Computed values

r2SCAN run on (100)-oriented DyCu4Au surface in F-43m, terminated by half a layer of Au over 2 Cu finished: surface energy = 1.56 J/m2